DFT results

r2SCAN gives W2Fe5AlB2 (P4/mbm) a mean atoms-in-molecules (AIM) basin volume for W of 13.6 Å3, a mean atoms-in-molecules (AIM) basin volume for Fe of 11.5 Å3, a mean atoms-in-molecules (AIM) basin volume for Al of 4.9 Å3 and a mean atoms-in-molecules (AIM) basin volume for B of 7.3 Å3.